Simulation summary

We ran r2SCAN ΔSCF on a complex of substitutional F on the N site and substitutional Cd on the Ga site in gallium nitride (charge +1, atom: N with 3 Ga at 1.89 to 1.92 Å and 1 Cd at 2.13 Å, 2.1 Å from the defect) (remark: such values missed their lab check) and found that its N 1s XPS chemical shift relative to the defect-free host is -0.20 eV, its initial-state contribution to the N 1s core-level shift relative to the perfect crystal is -0.15 eV and its final-state relaxation contribution to the N 1s BE shift from the perfect-lattice value is -0.05 eV.
We ran rev-vdW-DF2 on CH$_{3}$O on Ir(111) precovered with C5HF6O2 (hfac) at 1.9 per nm² (1.61 nm² cell, hfac: hexafluoroacetylacetonate) (remark: this method missed its lab check on clean surfaces) and found that its formation energy E$_{f}$ with respect to gaseous CH$_{4}$, H$_{2}$O and H$_{2}$ is 1.06 eV.
We ran DD-PBE0 on HSE06 geometries on Ga on Al's site next to Mg on Al's site in theta-Al2O3 [C2/m] (charge 0, spin 1/2, on the Al site with 4 O at a mean 1.77 Å and the Al site with 6 O at a mean 1.93 Å, about C1 symmetry, nucleus: Ga with 4 O at 1.82 to 1.84 Å, part of the defect, 4.23 Å from the atom with the most spin) (remark: HSE06, which gave the structure, may spread the hole too far) and found that its ⁶⁹Ga quadrupolar coupling constant C$_{Q}$ is 17.2 MHz and its N↑ − N↓ in the atom's Voronoi cell is 0.000 electrons.
When an In atom (neighbours O at 2.04, 2.09, 2.12 and 2.12 Å; nearest metal In at 3.10 Å; 3.42 Å from the defect) at interstitial H (charge +1; as a hydroxyl; nearest metals In at 2.6 Å, In at 2.6 Å, In at 2.6 Å, In at 2.7 Å and In at 2.8 Å) in amorphous form of In$_{2}$O$_{3}$ is calculated with r²SCAN (remark: such values missed their lab check, which had only other elements; a learned potential made the glass), the ¹¹⁵In quadrupolar coupling constant C_Q is 219 MHz and the quadrupolar asymmetry is 0.23.
We ran r²SCAN on a single interstitial Sr atom in a-Si$_{2}$N$_{2}$O (charge 0, mean over cells' lowest sites) (remark: not checked against measurements; a learned potential made the glass; the guest binds to a flaw of the glass in some cells; the glass settled further in some cells) and found that its solution energy referenced to bulk Sr is -1.99 eV and its solution energy referenced to the isolated Sr atom is -3.82 eV.
When CH$_{3}$CH(CH$_{3}$)OH* → CH$_{3}$CH(CH$_{3}$)O* + H* on Ru(0001) with 1.3 2,4-dimethylpentadienyl ligands per nm² preadsorbed (1.59 nm² cell, dmpd: 2,4-dimethylpentadienyl) is calculated with harmonic transition-state theory on r2SCAN+rVV10//rev-vdW-DF2 (remark: the same calculation in rev-vdW-DF2 missed its lab check on clean surfaces' barriers; may be too fast, as any rise to the separated fragments isn't counted), the log10 of the forward rate constant in s⁻¹ at 200 °C is 8.5, the log10 of the forward rate constant in s⁻¹ at 300 °C is 9.3 and the log10 of the forward rate constant in s⁻¹ at 400 °C is 9.8.
When Si dangling bond back-bonded to two N and one O near the Si$_{2}$N$_{2}$O/Si(001) interface (3.4 Å into the amorphous Si2N2O from interface 2, total charge 0, reaction: Si• + HF → Si-F + H) is calculated with r2SCAN+rVV10 (remark: one path at one site in one model; the released atom ends up bonded, not free; an end point may not be fully relaxed; more than one step, with one saddle converged; not checked against measurements), the apparent activation energy relative to the separated neutral dangling bond and gas-phase HF is 0.88 eV.
We ran RPBE//rev-vdW-DF2 on the reaction Ni(CH2CHCH2)(Cp)* → Ni(Cp)* + CH2CHCH2* on Ni-terminated δ-Ni2Si(100) (axes b < a < c) precovered with 22.9 Ni per nm² (1.05 nm² cell) (remark: the barrier may be too high, as the path starts above the reactants' lowest state; the program warned about an electronic state; no saddle was found on the path) and found that its maximum energy along the proposed reaction path, relative to the gas-phase reactant is -1.39 eV.
We ran r2SCAN+rVV10 on a W atom (bonded to 4 N, and to Ni of the surface) of intact adsorbed W(NtBu)2(NMe2)2 on pristine (010) facet of Pnma NiSi (smallest lattice constant b) (coverage 0.44 per nm²) (remark: the thin slab distorts; the surface is metastable, as it has a lower form; partly dissociated, with a bond stretched by over 18%) and found that its W-N bond length (min) is 1.75 angstrom, its longest W-N bond distance is 2.34 angstrom, its W–Ni bond length to the surface is 2.53 angstrom and its height z (z = 0 at the top heavy atom of the adsorbate-free surface) is 1.9 angstrom.
When an ordered monolayer of the amine C4H11N (R-NH2 → RNH2*, R = butyl) on adsorbate-free AlN(10$\bar{1}$0) (4.32 molecules per nm², 2 per cell) is calculated with rev-vdW-DF2 (remark: this kind of calculation missed its lab check; such tilts were far too large; protons moved, so the layer isn't quite the equation's product), the mean θ$_{tilt}$ (tail axis to surface normal) is 36.5 °.
When an unsupported 6-cation-layer ZrO$_{2}$ (001) slab cleaved from the monoclinic P21/c phase (2×1 cell, bare, doped with 1 La for Zr and 1 interstitial H per 54 Å² cell, dopants in the middle layers) is calculated with r2SCAN+rVV10 (remark: not checked against measurements), the solution energy relative to hexagonal La$_{2}$O$_{3}$, H$_{2}$O and monoclinic ZrO$_{2}$ is 0.159 eV per La and the magnitude of the doping-induced change in the vacuum-level step is 0.17 eV.
We ran HSE06-D3(BJ)//r2SCAN+rVV10 with a ωB97M-V cluster correction on the etch step H(g) → H (on the site's neighbour N), with none of the surface's bonds parted (the first reaction of H• near the Si-N back bond (to *NH) of (*N)2(*NH)SiF) on amorphous Si$_{3}$N$_{4}$ with F and NH surface densities of 4.3 and 4.3 nm⁻², respectively (near the site: one N that starts bonded to H at 1.01, Si at 1.69 and Si at 1.71 Å, 1.16 nm² cell) (remark: r2SCAN+rVV10 missed its lab check on barriers; another bond may react more easily; its edge-sharing tetrahedra may be unusually reactive; one patch of a glass that a learned potential made; one site of one small amorphous model; semilocal DFT tends to lower or remove radicals' barriers; the surface is metastable, as it has a lower form) and found that its energy barrier from the adsorbed reactants to the transition state is 0.96 eV, its ΔE‡ measured from the separated reactants is 0.98 eV and its overall reaction barrier, taken as the greatest climb from any state to one after it is 0.98 eV.